DFT results

β′-TaRu by PBEsol => density of states N(E) averaged over approximately EF ± 0.2 eV 0.979 states/eV per atom, average vF 4.981 10⁵ m/s
MgZnO₂ (space group P3m1) by LDA => formation energy per atom -2.46 eV/atom
Nb₆PtAu (space group Pm3̄), -0.8% isotropic strain within the (001) plane by r²SCAN => density of states N(E) averaged over approximately EF ± 0.2 eV 1.141 states/eV per atom, energy relative to the unstrained structure 3.456 meV per atom, average in-plane stress (σxx + σyy)/2 (tensile > 0) -3.662 GPa
K₂ReF₄Cl₂ (space group P4/mmm) by LDA (remark: doubtful: it includes the strain energy of another functional's geometry) => formation energy per atom -1.74 eV/atom